DFT results

bare Ir(111), surface Ir atom (bonded to 9 Ir, and to C and Mg of the adsorbate; 0.1 Å above the adsorbate-free surface's top heavy atom) beside intact adsorbed MgCp2, coverage 0.98 per nm²
functional: PBEsol ΔSCF on r2SCAN+rVV10 geometries
remark: its lab check passed, but had no case like this; partly dissociated, with a bond stretched by over 18%
Fermi-referenced Ir 4f7/2 XPS binding energy calibrated to a single measured peak: 60.54 eV
binding energy offset of the iridium 4f7/2 photoemission peak from the substrate's own peak: -0.27 eV